Simulation summary

We ran HSE06 with spin–orbit coupling on holes in tetragonal Ca$_4$BiSbS in I4mm, #107 and found that its peak thermoelectric power factor per relaxation time at 300 K for a thermopower magnitude of 100 μV/K or more is 3.0 ×10¹⁰ W/(m K² s). We ran r2SCAN+U and HSE06 on WMnMg2O6 in R3 and found that its frequency of the most intense IR-active phonon is 486 cm⁻¹, its intensity of the strongest infrared line is 2003 km/mol, its summed IR intensity ΣI_IR is 9435 km/mol and its frequency of the highest polar LO mode is 808 cm⁻¹. We ran r2SCAN on trigonal yttrium copper sulfide (YCuS$_2$) in P3m1, #156 (temp. 300 K) and found that its 50% thermal conductivity accumulation frequency at 100 nm grain size is 57 cm⁻¹ and its 90% thermal conductivity accumulation frequency at 100 nm grain size is 141 cm⁻¹. When rhombohedral cesium calcium tantalum chloride (Cs$_2$CaTa$_6$Cl$_{18}$) in R$\bar{3}$, #148 is calculated with r2SCAN (remark: without LO-TO splitting), the highest phonon wavenumber at q = 0 (without LO–TO splitting) is 336 cm⁻¹. When holes in tetragonal calcium yttrium aluminate in I4mm, #107 is calculated with HSE06 with spin–orbit coupling, the S at carrier concentration 1e+18 cm⁻³ and T = 300 K is 596 μV K⁻¹, the S at carrier concentration 1e+19 cm⁻³ and T = 300 K is 398 μV K⁻¹, the S at carrier concentration 1e+20 cm⁻³ and T = 300 K is 200 μV K⁻¹ and the S at carrier concentration 1e+21 cm⁻³ and T = 300 K is 62 μV K⁻¹. We ran r2SCAN with spin–orbit coupling on holes in CdV2O6 in C2/m and found that its peak thermoelectric power factor per relaxation time at 300 K is 26 ×10¹⁰ W/(m K² s), its peak thermoelectric power factor per relaxation time at 600 K is 30 ×10¹⁰ W/(m K² s) and its peak thermoelectric power factor per relaxation time at 900 K is 31 ×10¹⁰ W/(m K² s). We ran r2SCAN+rVV10 on mixed-valence perovskite CsAuCl$_3$ (temp. 300 K) and found that its 50% thermal conductivity accumulation frequency at 100 nm grain size is 33 cm⁻¹ and its 90% thermal conductivity accumulation frequency at 100 nm grain size is 98 cm⁻¹. We ran r2SCAN on orthorhombic Al$_2$SiO$_4$F$_2$ in Pnma, #62 and found that its average on-site IFC (Al) is 364 N/m, its average on-site IFC (Si) is 724 N/m, its average on-site IFC (O) is 352 N/m and its average on-site IFC (F) is 196 N/m. We ran r2SCAN with spin–orbit coupling on free carriers (electrons) in theta-tantalum mononitride in P$\bar{6}$m2, #187 (remark: The undoped crystal's own electrons and holes change the coefficient by 10 μV/K or more up to 10²⁰ per cm³ at 300 K, up to 10²⁰ at 600 K and up to 10²¹ at 900 K, and the second set's often at heavier doping and lower temperature too. Those values, of which some even have their sign reversed, hang on the overlap, and on giving electrons and holes the same relaxation time. r2SCAN can close a real gap. HSE06 gives these bands no gap) and found that its S at carrier concentration 1e+18 cm⁻³ and T = 600 K is 37 μV K⁻¹, its S at carrier concentration 1e+19 cm⁻³ and T = 600 K is 32 μV K⁻¹, its S at carrier concentration 1e+20 cm⁻³ and T = 600 K is -22 μV K⁻¹ and its S at carrier concentration 1e+21 cm⁻³ and T = 600 K is -69 μV K⁻¹. We ran r2SCAN on Sr2InNbO6 in P21/c and found that its mean vibrational wavenumber of the Sr sublattice is 129 cm⁻¹, its mean vibrational wavenumber of the In sublattice is 186 cm⁻¹, its mean vibrational wavenumber of the Nb sublattice is 258 cm⁻¹ and its mean vibrational wavenumber of the O sublattice is 392 cm⁻¹. We ran r2SCAN on half-Heusler TiCoSb in F-43m and found that its binding energy E$_b$ of the Frohlich hole polaron is 17 meV and its electron Fröhlich polaron binding energy is 21 meV. We ran r2SCAN+U+rVV10 on TiGeO3 in I4/m and found that its mean atomic volume is 13.7 Å^3/atom. We ran r2SCAN on monoclinic Zn$_2$MoO$_4$(SeO$_3$) in P2$_1$, #4 (remark: signs depend on the cell's orientation) and found that its piezoelectric strain constant d14 is 4.0 pC/N, its piezoelectric strain constant d16 is 0.2 pC/N, its piezoelectric strain constant d21 is 2.6 pC/N, its piezoelectric strain constant d22 is -10.2 pC/N, its piezoelectric strain constant d23 is 1.4 pC/N and its piezoelectric strain constant d25 is 3.7 pC/N. We ran r2SCAN with spin–orbit coupling on free carriers (electrons) in wurtzite carborundum and found that its S at carrier concentration 1e+18 cm⁻³ and T = 900 K is -567 μV K⁻¹, its S at carrier concentration 1e+19 cm⁻³ and T = 900 K is -370 μV K⁻¹ and its S at carrier concentration 1e+20 cm⁻³ and T = 900 K is -184 μV K⁻¹. We ran r2SCAN on monoclinic La$_2$B$_8$O$_{15}$ in P2/c, #13 (temp. 600 K) and found that its lattice component of thermal conductivity (κ$_l$) is 3.9 W m-1 K-1, its lattice contribution to thermal conductivity in the isotopically pure limit is 3.9 W m-1 K-1, its lattice thermal conductivity κ$_L$ for 100 nm grains is 3.5 W m-1 K-1, its lattice component of thermal diffusivity is 1.0 mm²/s, its C$_V$/V is 3.84 MJ/(m³ K) and its mode-heat-capacity-weighted average anharmonic linewidth as a percentage of frequency is 2.3. We ran r2SCAN on Tl2B12H12 in Fm-3 and found that its α$_e$ is 6.20, its Frohlich coupling strength for holes is 6.51 and its mean polar LO phonon energy is 14 meV.